Simulation summary

When WAlO4 (Cmmm) (-4.5% [001] uniaxial strain, lateral dimensions fixed) is calculated with DFT-r2SCAN, the lowest zone-centre optic mode frequency (negative when imaginary) is 126.2 cm-1.
We ran HISS+SOC on KSnH (P2_1/m) and found that its volume per atom is 27.8 Å³/atom.